DFT results

Crystal & Space group & Theory & Remark & Result \\
\hline
LaBi2 & C2/m, #12 & linear response in r2SCAN & - & electron-phonon mass enhancement parameter λ at the r2SCAN level 0.46 \\
Li4MgHf15N20 & P4/m & DFT (r2SCAN) & - & modulus of rigidity (G) 191 GPa; Young's modulus 458 GPa \\
Ni2InO4 & Fd-3m, #227 & DFT (r2SCAN) & - & magnetic moment per atom 0.43 Bohr magnetons per atom \\
tantalum oxide tribromide & P42/mnm, #136 & HSE06+D3 & relaxed again to a volume 9% smaller than its try's, with a line 94% as strong at 90 cm⁻¹ & wavenumber of the strongest Raman band above 50 cm⁻¹ at the HSE06 level 69 cm-1 \\